AlIn2P3(010) slab in Cm, 12.2 Å slab; HSE12; theoretical minimum direct band gap: 2.495 eV
Ga6CuSr in P4/mmm, neutral vacant Sr site, 32-atom host supercell; DFT-PBEsol; DOS near E_F (about ±0.4 eV): 0.256 states/eV per atom